beta-MgMoO4 [C2/m], (010) surface
functional: r²SCAN
γ_surf: 0.45 J/m^2

CdZn4O5 [P3m1], (21-30) surface
functional: r²SCAN
γ_surf: 1.00 J/m^2

CoFe5 (111) [Cmmm, No. 65]
functional: r²SCAN
γ_surf: 2.76 J/m^2

Sc2Pt4Al3 [Cmce], (131) surface
functional: r²SCAN
γ_surf: 1.67 J/m^2